First-principles data

Within HSE06 on r²SCAN geometries, an O atom (bonded to 2 Ga and 1 Zn; 3.16 Å from the defect) at an O vacancy (charge +2; the missing O was bonded to 1 In, 2 Ga and 1 Zn; nearest metals In at 2.2 Å, Zn at 2.4 Å, Ga at 2.5 Å, Ga at 2.8 Å and In at 3.1 Å) in amorphous InGaZnO4 quenched at 3 K/ps (remark: such values missed their lab check; a learned potential made the glass) is found to have a quadrupole coupling C_Q of ¹⁷O of 5.03 MHz. An O atom (bonded to 2 In and 2 Ga at 1.86 to 2.31 Å) in amorphous phase of In-Ga-Zn-O with 3:1:1 cation stoichiometry (defect-free, quenched sample 4) was studied in r²SCAN with semicore states (remark: such values missed their lab check; a learned potential made the glass), where its quadrupole coupling C_Q of ¹⁷O equals -2.42 MHz.